Crystal & Space group & Functional & Energy above hull (E_hull) [meV per atom] & Density ρ [g/cc] \\
\hline
Li2Mn3O7 & P-1 & r²SCAN+U & 18 & 4.08 \\